First-principles data

* elpasolite K2LiScF6 [Fm-3m]: r2SCAN shifted to the HSE06 gap n∞ 1.45, ε∞ 2.11, real part of the complex refractive index at 589 nm 1.46, Abbe value 99, direct absorption edge (α = 1 μm⁻¹) 9.55 eV, calculated absorption edge offset above Eg 0.07 eV
* Rb3La3HfS8 [R-3m]: r2SCAN+rVV10 shifted to the HSE06 gap n∞ 2.16, ε∞ 4.67, real part of the complex refractive index at 589 nm 2.28, birefringence in the long-wavelength limit 0.151, birefringence Δn at 589 nm 0.194, Abbe value 12
* Rb4KAg3F12 [I4/mmm]: r2SCAN shifted to the HSE06 gap n∞ 2.28, ε∞ 5.20, real part of the complex refractive index at 589 nm 1.23, birefringence in the long-wavelength limit 0.063, birefringence Δn at 589 nm 0.192, direct absorption edge (α = 1 μm⁻¹) 1.32 eV
* FrBrCl2 [R-3m]: r2SCAN+rVV10 shifted to the HSE06 gap n∞ 1.94, ε∞ 3.78, real part of the complex refractive index at 589 nm 2.02, birefringence in the long-wavelength limit 0.765, birefringence Δn at 589 nm 0.902, direct absorption edge (α = 1 μm⁻¹) 3.90 eV
* Ca3WO6 [C2/m]: r2SCAN shifted to the HSE06 gap n∞ 2.01, ε∞ 4.05, real part of the complex refractive index at 589 nm 2.06, birefringence in the long-wavelength limit 0.033, birefringence Δn at 589 nm 0.039, Abbe value 27
* Dy2NpN4 [Pbam]: r2SCAN shifted to the HSE06 gap n∞ 2.71, ε∞ 7.33, real part of the complex refractive index at 589 nm 2.87, birefringence in the long-wavelength limit 0.060, birefringence Δn at 589 nm 0.051, direct absorption edge (α = 1 μm⁻¹) 2.88 eV
* beta-stannous pyrophosphate [P-1]: r2SCAN shifted to the HSE06 gap n∞ 1.84, ε∞ 3.39, real part of the complex refractive index at 589 nm 1.88, birefringence in the long-wavelength limit 0.049, birefringence Δn at 589 nm 0.063, Abbe value 26
* ZnInAlS4 [I-4]: r2SCAN shifted to the HSE06 gap n∞ 2.25, ε∞ 5.07, real part of the complex refractive index at 589 nm 2.35, birefringence in the long-wavelength limit 0.004, birefringence Δn at 589 nm 0.002, Abbe value 17
* Tl3CeU2Se6 [C2/m]: r2SCAN+rVV10 shifted to the HSE06 gap n∞ 2.89, ε∞ 8.36, real part of the complex refractive index at 589 nm 2.56, birefringence in the long-wavelength limit 0.266, birefringence Δn at 589 nm 0.760, direct absorption edge (α = 1 μm⁻¹) 1.46 eV
* YMn2PaO8 [C2]: r2SCAN+U shifted to the HSE06 gap n∞ 2.38, ε∞ 5.64, real part of the complex refractive index at 589 nm 2.50, birefringence in the long-wavelength limit 0.157, birefringence Δn at 589 nm 0.189, Abbe value 14
* C10H10F2N6O6 [P21/c]: r2SCAN+rVV10 shifted to the HSE06 gap n∞ 1.75, ε∞ 3.07, real part of the complex refractive index at 589 nm 1.80, birefringence in the long-wavelength limit 0.514, birefringence Δn at 589 nm 0.584, Abbe value 21
* Na2UNp2S6 [C2/m]: r2SCAN+rVV10 shifted to the HSE06 gap n∞ 2.62, ε∞ 6.84, real part of the complex refractive index at 589 nm 2.48, birefringence in the long-wavelength limit 0.753, birefringence Δn at 589 nm 1.147, direct absorption edge (α = 1 μm⁻¹) 1.69 eV
* BaGaSb3 [Cc]: r2SCAN+rVV10 shifted to the HSE06 gap n∞ 4.05, ε∞ 16.4, real part of the complex refractive index at 589 nm 4.26, birefringence in the long-wavelength limit 0.688, birefringence Δn at 589 nm 1.028, direct absorption edge (α = 1 μm⁻¹) 1.28 eV
* (NH4)2S2O5 [Pnma]: r2SCAN+rVV10 shifted to the HSE06 gap n∞ 1.68, ε∞ 2.82, real part of the complex refractive index at 589 nm 1.70, birefringence in the long-wavelength limit 0.057, birefringence Δn at 589 nm 0.068, Abbe value 37
* Ba2CaP2 [P21/c]: r2SCAN+rVV10 shifted to the HSE06 gap n∞ 2.62, ε∞ 6.85, real part of the complex refractive index at 589 nm 3.07, birefringence in the long-wavelength limit 0.077, birefringence Δn at 589 nm 0.120, direct absorption edge (α = 1 μm⁻¹) 2.31 eV
* CaCdCl4 [P2/m]: r2SCAN+rVV10 shifted to the HSE06 gap n∞ 1.76, ε∞ 3.09, real part of the complex refractive index at 589 nm 1.78, birefringence in the long-wavelength limit 0.045, birefringence Δn at 589 nm 0.048, Abbe value 40
* stannite copper manganese tin selenide [I-42m]: r2SCAN shifted to the HSE06 gap n∞ 3.12, ε∞ 9.76, real part of the complex refractive index at 589 nm 3.07, birefringence in the long-wavelength limit 0.172, birefringence Δn at 589 nm 0.695, direct absorption edge (α = 1 μm⁻¹) 0.88 eV
* FeTiV4O12 [C2]: r2SCAN+U shifted to the HSE06 gap n∞ 2.25, ε∞ 5.05, real part of the complex refractive index at 589 nm 2.44, birefringence in the long-wavelength limit 0.129, birefringence Δn at 589 nm 0.227, direct absorption edge (α = 1 μm⁻¹) 1.81 eV
* CsTl2HCl4 [Fmm2]: r2SCAN shifted to the HSE06 gap with spin–orbit coupling n∞ 1.96, ε∞ 3.82, real part of the complex refractive index at 589 nm 2.04, birefringence in the long-wavelength limit 0.239, birefringence Δn at 589 nm 0.287, direct absorption edge (α = 1 μm⁻¹) 3.00 eV
* Cs2AuH5 [I4mm]: r2SCAN shifted to the HSE06 gap n∞ 1.79, ε∞ 3.19, real part of the complex refractive index at 589 nm 1.89, birefringence in the long-wavelength limit 0.100, birefringence Δn at 589 nm 0.224, direct absorption edge (α = 1 μm⁻¹) 2.32 eV
* cobalt(III) sulfate (Co2(SO4)3) [P-1]: r2SCAN+U shifted to the HSE06 gap n∞ 1.92, ε∞ 3.69, real part of the complex refractive index at 589 nm 2.13, birefringence in the long-wavelength limit 0.167, birefringence Δn at 589 nm 0.282, direct absorption edge (α = 1 μm⁻¹) 2.59 eV
* Ag2SeF6 [P42/mnm]: r2SCAN shifted to the HSE06 gap n∞ 1.77, ε∞ 3.14, real part of the complex refractive index at 589 nm 1.82, birefringence in the long-wavelength limit 0.012, birefringence Δn at 589 nm 0.009, Abbe value 21
* CsCuHgS2 [P2/c]: r2SCAN+rVV10 shifted to the HSE06 gap n∞ 2.32, ε∞ 5.37, real part of the complex refractive index at 589 nm 2.47, birefringence in the long-wavelength limit 0.176, birefringence Δn at 589 nm 0.229, Abbe value 9.9
* Cs2KCeBr6 [Fm-3m]: r2SCAN+U shifted to the HSE06 gap n∞ 1.58, ε∞ 2.50, real part of the complex refractive index at 589 nm 1.60, Abbe value 51, direct absorption edge (α = 1 μm⁻¹) 6.00 eV, calculated absorption edge offset above Eg 1.28 eV